First-principles data

| compound | space group | system | lab value | method | remark | result |
|---|---|---|---|---|---|---|
| ScSbTe | I4/mmm | - | - | SCAN+rVV10 | doubtful: it includes the strain energy of another functional's geometry | ΔE_f -0.94 eV per atom |
| Ru3WTi4(110) surface | P4/mmm | 6.5 Å film | - | DFT-r2SCAN | - | density of states N(E) averaged over approximately E_F ± 0.2 eV 0.976 states/eV per atom |
| Sc2Pd3Sn2 | R3m | (11-20) surface, 9.1 Å film | - | r²SCAN+SOC | - | density of states N(E) averaged over approximately E_F ± 0.2 eV 0.710 states/eV per atom |
| Ti2La3N6 | I4/mmm | - | - | DFT-PBEsol | - | single-crystal elastic constant C33 279.9 GPa; single-crystal elastic constant C44 74.98 GPa; ν_VRH 0.300; longitudinal sound speed in the polycrystalline material 6.508 km s⁻¹; transverse sound velocity v_t of the polycrystalline aggregate 3.479 km s⁻¹; Debye temperature derived from elastic moduli 478.1 K |
| YNaP2S6 | P-1 | neutral S monovacancy (site 1 of 6), 40-atom cell | - | DFT-r2SCAN | - | calculated largest energy gap near the Fermi level 2.553 eV; calculated gap between the highest occupied and lowest unoccupied levels 2.553 eV |
| LiK5As2 | R-3m | - | - | optB86b-vdW | - | volume 31.9 Å3/atom |
| ZnTa2O6 | P42/mnm | - | ZnTa2O6 (Pbcn): band gap 4.36 eV | DFT-PBEsol | - | calculated largest energy gap near the Fermi level 2.869 eV; calculated gap between the highest occupied and lowest unoccupied levels 2.869 eV |
| WO3 | P4/nmm | Er substituting for W, 25% Er | undoped WO3 (P21/c): band gap 2.6 eV (bulk) | HLE17 | - | calculated largest energy gap near the Fermi level 1.238 eV; calculated gap between the highest occupied and lowest unoccupied levels 0.000 eV |